{"compound": "CuAu2Mg3", "space_group": "Cmmm, orthorhombic", "method": "AM05", "volume per atom [Å3/atom]": 16.6}
{"compound": "MgLiKTe2", "space_group": "I-4m2, tetragonal", "method": "PET-OMAD-S (machine-learned potential)", "Voigt–Reuss–Hill shear modulus [GPa]": 7.20, "polycrystalline Young's modulus (Hill) [GPa]": 19.19, "elastic stiffness constant C11 [GPa]": 43.47, "elastic stiffness constant C12 [GPa]": 7.67, "elastic stiffness constant C13 [GPa]": 9.20, "elastic stiffness constant C33 [GPa]": 33.56}